{"formula": "substrate-free ZrO₂ film with a thickness of 8 cation layers, cut parallel to the (101) plane of the polar Pca21 crystal", "case": "polar axis c, with 5 H2O taken up on each face per 37 Å² cell", "xc": "PBEsol on r2SCAN+rVV10 geometries", "remark": "not checked against measurements; includes the effect of the field from its faces' net charge; it may have no barrier to the lower form; only metastable", "surface excess energy per unit area relative to the parent crystal and gaseous H₂O at 0 K, averaged over both sides [J m-2]": -0.749, "energy measured from the monoclinic (P21/c) bulk and a reservoir of free H₂O at 0 K [meV per cation]": -164.3}
{"formula": "freestanding (0001)-oriented film of wurtzite ZnO (P63mc, 6 cation layers thick)", "case": "2×2 cell, with 3 × (Cl⁻ added on the positive face and H⁺ added on the negative face) per 36 Å² cell", "xc": "r2SCAN on r2SCAN+rVV10 geometries", "remark": "not checked against measurements; unsure, as the film's gap is nearly or fully closed in r2SCAN+rVV10; includes the effect of the field from its faces' net charge", "surface excess energy per unit area relative to the parent crystal and gaseous HCl at 0 K, averaged over both sides [J m-2]": 0.408, "0 K formation energy E_form relative to wurtzite bulk (P63mc) and HCl(g) [meV per cation]": 76.7}
{"formula": "substrate-free Hf₀.₅Zr₀.₅O₂ film with a thickness of 8 cation layers, cut parallel to the (011) plane of the polar Pca21 crystal", "case": "polar axis c, Hf and Zr in alternate planes, at -1.5% biaxial strain, bare", "xc": "r2SCAN on r2SCAN+rVV10 geometries", "remark": "not checked against measurements; includes the effect of the field from its faces' net charge; it may have no barrier to the lower form; only metastable", "surface excess energy per unit area, averaged over both sides and referenced to the equally strained crystal [J m-2]": 1.839, "formation energy from unstrained monoclinic (P21/c) bulk [meV per cation]": 600.5}
{"formula": "(111)-cut slab of r-phase (R3) HfO₂ with 5 cationic layers and vacuum on both sides", "case": "indexed on a 5.1 × 5.1 × 5.1 Å cell, with 2 × (O replaced by 2 F) on each face per 44 Å² cell, faces named by its polarization as cut", "xc": "one-shot HSE06 on r2SCAN+rVV10 orbitals and geometries", "remark": "not checked against measurements; the film left that phase as it relaxed, and what it became depends on the search", "slab excess energy over the bulk crystal and isolated HF and H₂O at 0 K, divided by the combined area of both faces [J m-2]": -0.673, "E_form referenced to monoclinic P21/c bulk and free molecular HF and H₂O at 0 K [meV per cation]": 25.9}